DFT results

ordered In0.5Ga0.5As0.75Sb0.25 (#156), +0.8% strain applied along the [1-100] axis / DFT-PBEsol (remark: without LO-TO splitting) / top optical phonon 244 cm⁻¹
AlAgMg2 (#194) / EAM (force field) (remark: without LO-TO splitting) / top optical phonon 291 cm⁻¹
La2GaTe (P4/mmm) / HISS (remark: without LO-TO splitting) / top optical phonon 159 cm⁻¹
CaNi4O8 (R-3m), -0.5% uniaxial strain along [0001] / PET-OMat-S (machine-learned potential) (remark: without LO-TO splitting) / top optical phonon 619 cm⁻¹